DFT results

Q: What does r²SCAN give for KPd2Hg3 (P6/mmm)?
A: The ΔE<sub>f</sub> is -0.3 eV/atom.

Q: What does GGA-PBEsol give for Tm<sub>3</sub>Pd<sub>8</sub>Sb<sub>4</sub> (Fm-3m)?
A: The ΔE<sub>f</sub> is -0.9 eV/atom.